Q: What does HISS give for ordered CdSe0.25S0.5Te0.25 (Cm)?
A: The mean electron mass is 0.16 electron masses.

Q: What does PBEsol give for ordered Cs0.2Na0.8H (C2/m)?
A: The mean electron mass is 0.72 electron masses.

Q: What does rev-vdW-DF2 give for BaLi2SiTe3Se (Cm)?
A: The mean electron mass is 0.32 electron masses.

Task: estimate the WC result for NaSrSeCl (R3m).
Answer: mean electron mass 0.31 electron masses

Q: What does r2SCAN give for RbLi2As (R-3m)?
A: The mean electron mass is 0.23 electron masses.

Task: estimate the BEEF-vdW result for K2CaGeO4 (I-4).
Answer: mean electron mass 0.46 electron masses

Q: What does TASK give for wolframite-type GaTaO4?
A: The mean electron mass is 0.95 electron masses.

Task: estimate the r2SCAN+D4 result for CaZnHgF6 (Imm2).
Answer: mean electron mass 0.50 electron masses

Task: estimate the rev-vdW-DF2 result for ZnAs2Te (R3m).
Answer: mean electron mass 0.20 electron masses

Q: What does PBEsol give for BaPO3 (Fm-3m)?
A: The mean electron mass is 0.32 electron masses.

Task: estimate the BLYP result for Li2MgBrCl3 (Amm2).
Answer: mean electron mass 0.38 electron masses

Task: estimate the PBEsol result for Cu2CdSiS4 (Pc).
Answer: mean electron mass 0.18 electron masses

Q: What does rVV10 give for LaHCl2 (R3m)?
A: The mean electron mass is 4.35 electron masses.

Q: What does MN15-L give for K3InBr4 (I4/mmm)?
A: The mean electron mass is 0.45 electron masses.

Q: What does AM05 give for Rb2CdGeS4 (I-4)?
A: The mean electron mass is 0.39 electron masses.

Q: What does vdW-DF-cx give for Ba3Hf2S7 (I4/mmm)?
A: The mean electron mass is 0.25 electron masses.